DFT results

## amorphous Al2O3 with 7.2 OH per nm², C atom (in a molecule with no bond to the surface; bonded to 3 H and C; one of 2 alike) of intact adsorbed tricarbonyl(2,3-dimethylbutadiene)ruthenium, coverage 0.90 per nm²
r²SCAN+rVV10 results
remark: one small patch, and a learned potential made the glass; the surface is metastable, as it has a lower form
bond length C-H: 1.09 Å
bond length C-C: 1.50 Å
height above the adsorbate-free surface's top heavy atom: 2.2 Å

## amorphous Ta2O5 with 4.7 OH groups/nm², C atom (in C6H16HfN2; bonded to 3 H and C; one of 2 alike) of the adsorbed product of the step O-H* + O-Hf(NEtMe)3* → (O)2Hf(NEtMe)2* + HNEtMe (earlier: Hf(NEtMe)4 binds at O-H and loses NEtMe as HNEtMe), coverage 0.79 per nm²
r²SCAN+rVV10 results
remark: one small patch, and a learned potential made the glass; the surface is metastable, as it has a lower form; the product may have lower forms
bond length C-H: 1.09 Å
bond length C-C: 1.52 Å
height above the adsorbate-free surface's top heavy atom: 0.5 Å